{"formula": "interstitial C at the coincidence interface of Pnma NiSi(010) with Ta-terminated WC-type TaN(0001)", "case": "interfacial solute density of one atom per 1.42 nm², 5:19 surface cells in coincidence at 7.4°, TaN side strained by 3.5% and -3%", "xc": "DFT-PBEsol", "remark": "the same calculation in r2SCAN missed its lab check; an idealized interface, with no sites tried inside the TaN; the conductor would break within itself first", "Rice-Wang change in work of separation per solute atom, solute on the NiSi fracture surface (negative if embrittling) [eV]": 0.09}
{"formula": "Al at the Σ17 (530)[001] symmetric tilt grain boundary in bcc Mo", "case": "one solute atom per 0.87 nm²", "xc": "DFT-r2SCAN", "remark": "only its sign was checked against measurements", "Rice-Wang ΔW_sep per solute, most favorable free-surface site on either side of the fracture (< 0 embrittling) [eV]": -1.05, "change in the Griffith work of interfacial separation due to the solute (most stable site on either fracture surface) [J m⁻²]": -0.19}
{"formula": "B at the coincidence-site-lattice interface Cu(111)/bcc Ta(110)", "case": "1 solute per 0.78 nm², 14:10 surface unit cell match, twist angle 10.2°, Ta strain 3.1% and -2.7%", "xc": "DFT-PBEsol", "remark": "the same calculation in r2SCAN missed its lab check; an idealized interface, with no sites tried inside the Ta; the conductor would break within itself first", "Rice-Wang embrittlement energy per solute atom, signed negative for embrittlers and positive for cohesion enhancers, solute ending up on the Cu fracture surface [eV]": 1.46}
{"formula": "Ti at the Σ13 (431)[-111] symmetric tilt grain boundary in fcc Cu", "case": "one solute atom per 0.98 nm²", "xc": "DFT-PBEsol", "remark": "only its sign in r2SCAN was checked against measurements", "Rice-Wang ΔW_sep per solute, most favorable free-surface site on either side of the fracture (< 0 embrittling) [eV]": 0.29}
{"formula": "interstitial C at the coincidence interface of Al3Sc(111) with N-terminated TiN(111)", "case": "one solute atom per 0.87 nm², matched at 1:4 surface cells, rotated by 0°, TiN strained by -3.4% and -3.4%", "xc": "RPBE", "remark": "the same calculation in r2SCAN missed its lab check; an idealized interface, with no sites tried inside the TiN; the conductor would break within itself first", "Rice-Wang change in work of separation per solute atom, solute on the Al3Sc fracture surface (negative if embrittling) [eV]": -0.68}
{"formula": "B interstitial at the (113) twin boundary of C54-type TiSi2", "case": "0.72 nm² of boundary area per solute atom, cell axes in order of increasing length a, b, c", "xc": "DFT-PBEsol", "remark": "not checked against measurements; the fracture surfaces are metastable", "Rice-Wang ΔW_sep per solute, most favorable free-surface site on either side of the fracture (< 0 embrittling) [eV]": -0.45}
{"formula": "interstitial carbon at the coincidence boundary between RuAl(110) and the N-terminated TiN(111) surface", "case": "interfacial solute density of one atom per 1.64 nm², 13:21 surface cells in coincidence at 11.3°, TiN side strained by 1.7% and -1.2%", "xc": "RPBE", "remark": "the same calculation in r2SCAN missed its lab check; an idealized interface, with no sites tried inside the TiN", "Rice-Wang change in work of separation per solute atom, solute on the RuAl fracture surface (negative if embrittling) [eV]": -0.77}
{"formula": "palladium at the coincidence-lattice interface of copper (111) with the nitrogen-terminated (0001) face of WC-type TaN", "case": "interfacial solute density of one atom per 0.66 nm², 4:3 surface cells in coincidence at 30°, TaN side strained by -0.6% and -0.6%", "xc": "DFT-r2SCAN", "remark": "this method missed its lab check; an idealized interface, with no sites tried inside the TaN; the fracture surfaces are metastable", "Rice-Wang change in work of separation per solute atom, solute on the TaN fracture surface (negative if embrittling) [eV]": 1.22, "change in Griffith work of interfacial separation due to the solute, per unit area, solute on the TaN free surface after cleavage [J m⁻²]": 0.29}
{"formula": "substitutional Mg at the Al site of the Σ5 (310)[001] symmetric tilt grain boundary in CsCl-type NiAl", "case": "0.78 nm² per solute atom", "xc": "DFT-r2SCAN", "remark": "not checked against measurements; the host has moments that may be an artifact", "Rice-Wang ΔW_sep per solute, most favorable free-surface site on either side of the fracture (< 0 embrittling) [eV]": -0.64, "change in the Griffith work of interfacial separation due to the solute (most stable site on either fracture surface) [J m⁻²]": -0.13, "surface binding energy of the solute with respect to a substitutional site in bulk NiAl, most stable site on either fracture surface, negative for binding [eV]": -1.02}
{"formula": "Ru in place of Al at the Σ = 5 (310) symmetric tilt grain boundary (tilt axis [001]) in θ-CuAl2", "case": "0.91 nm² per solute atom", "xc": "DFT-r2SCAN", "remark": "not checked against measurements", "Rice-Wang ΔW_sep per solute, most favorable free-surface site on either side of the fracture (< 0 embrittling) [eV]": 0.30, "change in the Griffith work of interfacial separation due to the solute (most stable site on either fracture surface) [J m⁻²]": 0.05, "surface binding energy of the solute with respect to a substitutional site in bulk CuAl2, most stable site on either fracture surface, negative for binding [eV]": -0.42}
{"formula": "Si solute at the Σ5(210)[001] STGB in bcc W", "case": "0.90 nm² per solute atom", "xc": "RPBE", "remark": "only its sign in r2SCAN was checked against measurements", "Rice-Wang ΔW_sep per solute, most favorable free-surface site on either side of the fracture (< 0 embrittling) [eV]": -0.57}
{"formula": "Cl segregant at the coincidence interface between Rh(111) and β-Si3N4(0001)", "case": "interfacial solute density of one atom per 1.56 nm², 25:3 surface cells in coincidence at 30°, Si3N4 side strained by 2% and 2%", "xc": "DFT-r2SCAN", "remark": "this method missed its lab check; an idealized interface, with no sites tried inside the Si3N4; the host has moments that may be an artifact; may not be fully relaxed; includes a transfer of charge that parted faces wouldn't have", "Rice-Wang change in work of separation per solute atom, solute on the Si3N4 fracture surface (negative if embrittling) [eV]": -2.46, "change in Griffith work of interfacial separation due to the solute, per unit area, solute on the Si3N4 free surface after cleavage [J m⁻²]": -0.25}
{"formula": "Mg substituting for Si at the (112)[1-10] symmetric tilt grain boundary in C11b MoSi2", "case": "one solute atom per 0.82 nm²", "xc": "DFT-PBEsol", "remark": "not checked against measurements", "Rice-Wang ΔW_sep per solute, most favorable free-surface site on either side of the fracture (< 0 embrittling) [eV]": -0.42}
{"formula": "S substituting for Si at the coincidence interface of B20 CoSi(001) with Ta-terminated WC-type TaN(0001)", "case": "interfacial solute density of one atom per 1.54 nm², 8:21 surface cells in coincidence at 0°, TaN side strained by -0.5% and -1.5%", "xc": "RPBE", "remark": "the same calculation in r2SCAN missed its lab check; an idealized interface, with no sites tried inside the TaN; the interface was relaxed in a higher electronic state; the host has moments that may be an artifact; the conductor would break within itself first", "Rice-Wang change in work of separation per solute atom, solute on the CoSi fracture surface (negative if embrittling) [eV]": -0.63}
{"formula": "Mn segregant at the coincidence interface between Ir(111) and β-Si3N4(0001)", "case": "interfacial solute density of one atom per 1.60 nm², 25:3 surface cells in coincidence at 30°, Si3N4 side strained by 3.2% and 3.2%", "xc": "RPBE", "remark": "the same calculation in r2SCAN missed its lab check; an idealized interface, with no sites tried inside the Si3N4", "Rice-Wang embrittlement energy per solute atom, signed negative for embrittlers and positive for cohesion enhancers, solute ending up on the Ir fracture surface [eV]": 0.13}
{"formula": "interstitial H at the coincidence interface of B20 CoSi(001) with Ti(0001)", "case": "one solute atom per 1.15 nm², matched at 6:15 surface cells, rotated by 0°, Ti strained by 3.4% and -0.5%", "xc": "DFT-r2SCAN", "remark": "this method missed its lab check; an idealized interface, with no sites tried inside the Ti; the partner has distorted; the host has moments that may be an artifact; the interface was relaxed in a higher electronic state; the conductor would break within itself first", "Rice-Wang change in work of separation per solute atom, solute on the CoSi fracture surface (negative if embrittling) [eV]": 0.38, "change in Griffith work of interfacial separation due to the solute, per unit area, solute on the CoSi free surface after cleavage [J m⁻²]": 0.05}
{"formula": "substitutional Si at the Ir site of the Σ5 (310)[001] symmetric tilt grain boundary in CsCl-type IrAl", "case": "0.85 nm² per solute atom", "xc": "RPBE", "remark": "not checked against measurements", "Rice-Wang ΔW_sep per solute, most favorable free-surface site on either side of the fracture (< 0 embrittling) [eV]": -1.00}
{"formula": "Cl replacing Sc at the coincidence interface between Al3Sc(111) and Ru(0001)", "case": "1 solute per 0.87 nm², 3:13 surface unit cell match, twist angle 16.1°, Ru strain 2.7% and 2.7%", "xc": "DFT-r2SCAN", "remark": "this method missed its lab check; an idealized interface, with no sites tried inside the Ru; the conductor would break within itself first", "Rice-Wang embrittlement energy per solute atom, signed negative for embrittlers and positive for cohesion enhancers, solute ending up on the Ru fracture surface [eV]": -2.05, "ΔW_sep (solute on the Ru fracture surface) [J m⁻²]": -0.38}
{"formula": "Cu segregated at the Σ9 (221)[1-10] symmetric tilt grain boundary in fcc Al", "case": "0.96 nm² per solute atom", "xc": "DFT-r2SCAN", "remark": "only its sign was checked against measurements", "change in Griffith work of interfacial separation per solute atom (Rice-Wang, negative if embrittling), solute kept at the site where cleavage finds it [eV]": 0.58, "areal change in separation energy caused by the solute, with no solute rearrangement to other sites on the fracture surface [J m⁻²]": 0.10}
{"formula": "Si-site Ti at the Σ11 symmetric tilt grain boundary with (113) boundary plane and [1-10] tilt axis in fluorite CoSi2", "case": "0.94 nm² per solute atom", "xc": "DFT-PBEsol", "remark": "not checked against measurements; the fracture surfaces are metastable", "change in Griffith work of interfacial separation per solute atom (Rice-Wang, negative if embrittling), solute kept at the site where cleavage finds it [eV]": 0.23}
{"formula": "P substituting for Ti at the coincidence interface of C54 TiSi2(001) with Ti-terminated TiN(111)", "case": "1.38 nm² per solute atom, 7:19 coincidence of surface unit cells, 4.2° in-plane rotation, strain in TiN of -3.1% and -3.6%, a-axis shortest and c-axis longest", "xc": "DFT-PBEsol", "remark": "the same calculation in r2SCAN missed its lab check; an idealized interface, with no sites tried inside the TiN; the host has moments that may be an artifact; the interface was relaxed in a higher electronic state; the conductor would break within itself first", "Rice-Wang change in work of separation per solute atom, solute on the TiSi2 fracture surface (negative if embrittling) [eV]": -0.78}
{"formula": "S replacing Ni at the (111) twin boundary in NiSi with the MnP structure", "case": "1.14 nm² per solute atom", "xc": "DFT-PBEsol", "remark": "not checked against measurements; the cut leaves faces that lie above the crystal's plain ones", "change in Griffith work of interfacial separation per solute atom (Rice-Wang, negative if embrittling), solute kept at the site where cleavage finds it [eV]": -2.47}
{"formula": "Cl substituting for Al at the Σ5 (310)[001] symmetric tilt grain boundary in CsCl-type RhAl", "case": "one solute atom per 0.84 nm²", "xc": "DFT-r2SCAN", "remark": "not checked against measurements", "Rice-Wang ΔW_sep per solute, most favorable free-surface site on either side of the fracture (< 0 embrittling) [eV]": -3.43, "change in the Griffith work of interfacial separation due to the solute (most stable site on either fracture surface) [J m⁻²]": -0.65, "surface binding energy of the solute with respect to a substitutional site in bulk RhAl, most stable site on either fracture surface, negative for binding [eV]": -5.78}
{"formula": "Mo-doped (11-22)[1-100] symmetric tilt GB in hcp Ru", "case": "0.95 nm² per solute atom", "xc": "DFT-r2SCAN", "remark": "only its sign was checked against measurements; the host has moments that may be an artifact", "Rice-Wang ΔW_sep per solute, most favorable free-surface site on either side of the fracture (< 0 embrittling) [eV]": -0.12, "change in the Griffith work of interfacial separation due to the solute (most stable site on either fracture surface) [J m⁻²]": -0.02}